Simulation summary

According to r2SCAN (on a learned potential's structures, which DFT didn't relax again where its forces were small, with any size correction from that potential's own relaxations), LiOH [No. 129] (ion: Li, by: vacancy, directions: 3) has a 3D Li vacancy migration barrier of 0.48 eV.